uncovered (0001) face of cobalt, surface Co atom (bonded to 9 Co, and to F of the adsorbate; 0.1 Å above the adsorbate-free surface's top heavy atom; one of 4 alike) beside reacted F2 (split into 2 × F (on Co)), coverage 1.19 per nm²; r²SCAN ΔSCF on r²SCAN+rVV10 geometries (remark: its lab check passed, but had no case like this; its calibration, in a metal, may not carry over; other products may be lower; about the mean of a spin-split line); Co 2p3/2 XPS peak position on a Fermi-referenced binding-energy scale calibrated with one measured line: 778.30 eV